C impurity at an interstitial site in the Σ75 asymmetric GB of fcc Rh, θ = 52.2°, (3 -4 0)/(2 -11 10), MLFF-screened site, rank 3 out of 141 counting from the most stable, areal solute concentration 0.92 atoms/nm² by r²SCAN (remark: not checked against measurements) => segregation energy relative to the most stable bulk Rh site (negative = bound) -0.76 eV